Calculated properties

r2SCAN meta-GGA run on cubic YGa3 intermetallic (Pm-3m, No. 221) finished: atomic volume = 19.1 Å^3/atom